Simulation summary

Calculations on Mn on Ga's site next to interstitial F in wurtzite GaN in P63mc (charge -1, spin 2, about Cs symmetry, nucleus: Mn with 1 F at 1.82 Å and 4 N at 1.95 to 2.08 Å, part of the defect and with the most spin) with HSE06 (remark: transition-metal guests' couplings missed their lab check; the orbital term is left out, and may be large) yield an isotropic ⁵⁵Mn hyperfine coupling a of -103 MHz and an axial ⁵⁵Mn hyperfine coupling b (A∥ = a + 2b) of -31.0 MHz.